Computed values

r2SCAN run on Cu4 Mg3 Y2 in C2/m finished: E_form = -0.1 eV per atom